Simulation summary

According to SCAN, TaCrCN (R3m) (remark: doubtful) has a DOS within ~0.2 eV of E_F of 0.163 states/eV per atom and a degree of spin polarisation around E_F of -99.87 %.

At the MACE-MPA-0 (machine-learned potential) level, KRbPb2O3 (R-3m) shows a lowest zone-center optical phonon frequency (negative if imaginary) of -121.8 1/cm.

According to GGA-PBE, Tl2Te5 (I4/m) has a volume of 37.6 Å³/atom.

At the revPBE level, Ca2MgPbGe2 (P-4m2) (+2.4% biaxial strain parallel to (110)) shows a volume of 30.9 Å³/atom.

At the optB88-vdW level, fluorite-type AuAl2 (-1% axial strain in the [111] direction) shows a lowest zone-center optical phonon frequency (negative if imaginary) of 208.8 1/cm.

According to r²SCAN, a two-dimensional structure of In3TeSeS has a cell length a of 4.091 Å, a cell length b of 21.12 Å, an average nearest-neighbor distance ⟨d_NN⟩ of 2.627 Å and a thickness between the outermost atoms of 5.824 Å.

At the PET-OMat-S+D3(BJ) (machine-learned potential) level, ordered Ge0.5Si2.5N4 (Pm) (under biaxial strain of +2.4% in the (010) plane, other dimensions fixed) shows a strain energy of 21.02 meV/atom and an average in-plane stress (σ_xx + σ_yy)/2 (tensile > 0) of 12.34 GPa.

According to GGA-PBEsol, Ga3AlO6 (Cm) (-1% uniaxial strain along [010]) has a cell length a of 12.27 Å, a cell length b of 2.994 Å, a unit cell dimension c of 5.766 Å, a density of 5.356 g cm⁻³, an average nearest-neighbor distance ⟨d_NN⟩ of 1.835 Å and a shortest bond length from Al to its first coordination sphere of 1.779 Å.